DFT results

Task: estimate the ωB97M-V//r2SCAN+rVV10 result for the etch reaction SnF4(s) + 2 NH3(g) → SnF4(NH3)2(g) of bulk SnF4 (space group I4/mmm) (remark: only r2SCAN+rVV10 has a lab check's verdict).
Answer: overall reaction energy per atom removed -0.45 eV

Q: What does RPBE//r2SCAN+rVV10 give for the reaction Sr* + 2 F* + iPrOH(g) → Sr vacancy + SrF(OiPr)(g) + HF(g) at a top Sr atom (originally bonded to 7 F) on SrF$_2$(111) (periodic surface cell, 1.29 nm² in area) (remark: r2SCAN+rVV10 missed its lab check on which materials etch)?
A: The overall reaction energy per atom removed is 5.78 eV.